Calculations on a Nb3As(2 1 1) slab [Pm-3n] with r2SCAN yield a surface energy of 1.97 J/m2.